DFT results

In<sub>4</sub>AsBi<sub>3</sub> in P-43m was studied in rev-vdW-DF2, where its lowest optical phonon at the zone centre (negative if imaginary) equals 18.24 cm⁻¹.